DFT results

[DFT-r2SCAN] Si₂Zr [Cmcm, orthorhombic], interstitial titanium diffusion, axes c < a < b: QTAIM (Bader) net atomic charge of Ti at the saddle point = 0.99 e, local magnetic moment on Ti in the transition state = 0 Bohr magnetons, saddle-point relaxation volume = 19.1 Å3, shortest Ti-Si interatomic distance at the saddle point = 2.42 angstrom, shortest Ti-Zr interatomic distance at the saddle point = 2.68 angstrom
[DFT-r2SCAN] TiN(111)/o-Hf₀.₅Zr₀.₅O₂/TiN(111) capacitor with 5.6 excess O atoms/nm², Ti atom (bonded to 3 N at 2.00 to 2.18 Å, 3 O at 2.17 to 2.66 Å and 1 F at 2.41 Å; bonded to the added F; in the electrode's outer plane that the polarization points towards) at interstitial F (1.6 Å into the electrode from the electrode's outer plane that the polarization points towards) in a stack (remark: one small model of the interface; the oxide has a head-to-head domain wall; includes a wider rearrangement of the stack; atoms move off their sites; the defect has rebonded away from its first site): Bader partial charge q of titanium (ground state) = 1.73 e
[DFT-r2SCAN] bixbyite In2O3 [Ia-3], Ti on In's site next to interstitial O, charge -1, on the In site with 6 O at 2.13 to 2.23 Å, atom: Ti with 7 O at 1.81 to 2.61 Å, part of the defect: ground-state q_Bader(Ti) = 2.28 e
[r2SCAN on r2SCAN+rVV10 geometries] clean (-111) face of ZrO₂ in the monoclinic phase, Ti atom (in C9H21O3Ti; bonded to 3 O, and to 2 O of the surface) of reacted Ti(OiPr)4 (split into C9H21O3Ti (on O and Zr) and C3H7O (on Zr)), coverage 0.56 per nm² (remark: other products may be lower; less sure, as electrons probably drifted into a level that the hole pulls down): Bader charge of Ti with the core hole (hole charge included) = 2.02 e, number of electrons gained by the adsorbate on core-hole formation from Bader analysis, which overestimates the charge transfer = 0.51